Simulation summary

Within r2SCAN+rVV10 and r2SCAN, RbBiS2 (R-3m) is found to have a strongest infrared line of 125 cm-1, a strongest infrared line's intensity of 1559 km/mol, a total infrared intensity of 2139 km/mol and a highest polar longitudinal frequency of 269 cm-1. Within DFT-r2SCAN, BaSi6N8 (Imm2, orthorhombic) is found to have a strongest infrared line of 852 cm-1, a strongest infrared line's intensity of 4870 km/mol, a total infrared intensity of 18511 km/mol and a highest polar longitudinal frequency of 1191 cm-1.